compound  symmetry  system  theory  result
Hf4NbZn5  P4/mmm  neutral Hf vacancy (next to 5 Hf, 1 Nb and 8 Zn), 40-atom cell, from the pure elements  PET-OMAD-S (machine-learned potential)  defect formation energy 1.85 eV
Ag5Cu2  R-3m  -  r2SCAN meta-GGA  lattice parameter a 2.843 angstrom; unit cell dimension c 47.23 angstrom
Ag<sub>7</sub>Cu<sub>2</sub> intermetallic  No. 2  (100) surface plane, 9.3 Å film  r2SCAN meta-GGA  electronic DOS in a window of about ±0.2 eV centered on the Fermi energy 0.257 states/eV per atom
MgO2  Pa-3  Pd substituting for Mg, 1 in 16  PBEsol+SOC  net magnetic moment of the simulation cell (spin only) 1.993 μB; largest single-site spin moment (m<sub>max</sub>) 1.177 μB; largest orbital moment magnitude on any atom 0.156 μB
ordered CdSiP<sub>1.5</sub>As<sub>0.5</sub>  No. 5  -  DFT (PBEsol)  B<sub>0</sub> 79 GPa
Rb<sub>5</sub>KAsBi  No. 156  -  HSE06 hybrid DFT  calculated E<sub>g</sub> 0.26 eV
Zr4SiC2  Cmcm  B substituting for C, 1 in 8  HSE06 hybrid DFT  electronic DOS in a window of about ±0.4 eV centered on the Fermi energy 0.383 states/eV per atom
rubidium calcium antimonide RbCaSb  -  film, in (100) orientation,, about 11 Å thick, with Sr for the outermost Ca  DFT (PBEsol)  ionisation energy 2.95 eV